{"compound": "Pb₄SnS₃TeSe", "space_group": "Imm2", "method": "PET-OMat-S (machine-learned potential)", "remark": "doubtful: the cell and its end members may not have kept one structure", "ΔE_mix vs. Imm2 Pb₄SnS₃Se₂ and Imm2 Pb₄SnS₃Te₂ [meV atom⁻¹]": 1.407}